Simulation summary

| Compound | Space group | Method | Remark | Result |
|---|---|---|---|---|
| Sr₂Au₄Ga₃Sn | P4̄m2 | DFT (r2SCAN) | - | width of hyperbolic range 0.00 eV; mean interband ε2 from 800 to 2500 nm 37 |
| ScRhAu₂ | I4/mmm | DFT (r2SCAN) | metallic, and in good metals electrons carry most of the heat | electronic thermal conductivity by Wiedemann Franz at 300 K 46 W/(m K); bulk over shear modulus 2.50; longitudinal sound speed 4.31 km/s; transverse sound speed 2.20 km/s; mean sound speed 2.47 km/s; Debye temperature 288 K; minimum lattice thermal conductivity 0.74 W/(m K) |
| Pb₂RhF₇ | P2₁/c | r²SCAN + SOC | - | r2SCAN gap with the coupling 2.18 eV |
| CrV5(PO4)6 | P1 | r²SCAN+U | - | formation energy -2.5 eV/atom |
| SrGdAgSe₂S | Cmcm | r²SCAN+rVV10 shifted to the HSE06 gap | - | calculated onset above band gap 0.44 eV; onset of direct absorption at 10 per μm 3.20 eV; direct absorption at 589 nm 0.00 per μm; efficiency of an ideal solar cell 0.5 μm thick by direct absorption 7.0 % |
| Rb₂KAgCl₄ | Cmcm | r²SCAN+rVV10 | - | energy above hull 61 meV/atom; cohesive energy 3.20 eV/atom; density 3.03 g/cm³ |
| Ba₂Ag(BO₃)₂ | C2/m | DFT (r2SCAN) | - | elastic constant (C11) 67.9 GPa; elastic constant (C12) 47.9 GPa; elastic constant (C13) 37.0 GPa; elastic constant (C22) 203 GPa; elastic constant (C23) 69.0 GPa; elastic constant (C33) 123 GPa |
| CeGa₂ | P6/mmm | DFT (r2SCAN) | - | site moments (Ce) 0.94 μB |
| Au5Sb | Cmmm | DFT (r2SCAN) | - | mean interband ε2 from 800 to 2500 nm 48 |
| KFeP | P4/nmm | r²SCAN+rVV10 | - | magnetic moment 0.0 μB/atom |
| Sr5Zn2Sn | I4/mcm | DFT (r2SCAN) | - | nearest neighbours (Zn–Zn) 2.50 Å; nearest neighbours (Sr–Zn) 3.41 Å; nearest neighbours (Sr–Sn) 3.54 Å |
| C₅H₉N₂O₈Tm | C222₁ | r²SCAN+rVV10 | - | bulk over shear modulus 3.10; longitudinal sound speed 5.16 km/s; transverse sound speed 2.45 km/s; mean sound speed 2.76 km/s; Debye temperature 382 K; minimum lattice thermal conductivity 1.2 W/(m K) |